First-principles data

Compound, System, Functional, Remark, Result
amorphous SiO2 with 4.1 OH per nm², "reaction O-H* + Ru(dmbd)(CO)3 → O-Ru(CO)3(dmbd·H)* (Ru(dmbd)(CO)3 = tricarbonyl(2,3-dimethylbutadiene)ruthenium) at a full inhibitor layer of acetic acid (bound by AcOH + OH* → C2H3O2* + H2O; 3.4 per nm²), less one molecule per cell,, 1.45 nm² cell, gas at 10 Pa", transition-state theory on HSE06-D3(BJ)//r2SCAN+rVV10, not checked against measurements; one patch of a glass that a learned potential made; the slab has a lower form; with estimated vibrations, "Arrhenius parameter E_a for the rate constant from the adsorbed state at 250 °C 1.33 eV; log10(k/s⁻¹) from the adsorbed state at 250 °C -0.1; log10(k_rev/s⁻¹) at 250 °C 3.5; log10 of the site-normalised forward rate (s⁻¹) at 250 °C, reverse step neglected -8.2"
amorphous TiO2 film surface with an areal OH density of 4.1/nm², "reaction O-H* + Ru(EtCp)2 → O-Ru(EtCp)* + EtCpH (Ru(EtCp)2 = bis(ethylcyclopentadienyl)ruthenium) at a full inhibitor layer of (dimethylamino)trimethylsilane (bound by SiMe3(NMe2) + H* → SiC3H9* + C2H7N; 3.4 per nm²), less one molecule per cell,, A = 1.46 nm², P = 10 Pa", transition-state theory on HSE06-D3(BJ)//r2SCAN+rVV10, not checked against measurements; one patch of a glass that a learned potential made; with estimated vibrations, Arrhenius parameter E_a for the rate constant from the adsorbed state at 250 °C 2.28 eV; log10(k/s⁻¹) from the adsorbed state at 250 °C -9.3; log10(k_rev/s⁻¹) at 250 °C 3.9; Arrhenius activation energy for desorption of the gaseous product at 250 °C 1.13 eV; log10(k_des/s⁻¹) of the gaseous product at 250 °C 7.4; log10 of the reactive sticking coefficient at 250 °C -18.6
bare Ru(0001), "reaction RuCp2 → C10H9Ru* + H* (by C-H scission; RuCp2 = bis(cyclopentadienyl)ruthenium) at a full inhibitor layer of pyridine (bound by pyridine → pyridine*; 2.5 per nm²), 1.57 nm² cell, gas at 10 Pa", transition-state theory on rev-vdW-DF2//r2SCAN+rVV10, "not checked against measurements; the inhibitors move aside, over an unknown barrier; with estimated vibrations", Arrhenius parameter E_a for the rate constant from the adsorbed state at 250 °C 1.15 eV; log10(k/s⁻¹) from the adsorbed state at 250 °C 1.0; log10(k_rev/s⁻¹) at 250 °C 5.3; log10 of the reactive sticking coefficient at 250 °C -10.0
amorphous Al2O3 with 7.2 OH per nm², "reaction O-H* + AlMe2(OiPr) → O-AlMe(OiPr)* + CH4 (AlMe2(OiPr) = isopropoxodimethylaluminium) at a full inhibitor layer of bis(dimethylamino)dimethylsilane (bound by SiMe2(NMe2)2 + H* → SiC4H12N* + C2H7N; 1.8 per nm²), 1.11 nm² cell, gas at 10 Pa", transition-state theory on r2SCAN+rVV10, not checked against measurements; one patch of a glass that a learned potential made; the slab has a lower form; with estimated vibrations, "Arrhenius parameter E_a for the rate constant from the adsorbed state at 250 °C 0.96 eV; lg(A/s⁻¹) for the forward reaction of the adsorbed reactant, T = 250 °C 13.1; log10(k/s⁻¹) from the adsorbed state at 250 °C 3.8; log10(k_rev/s⁻¹) at 250 °C -4.8; log10 of the reactive sticking coefficient at 250 °C 0.0"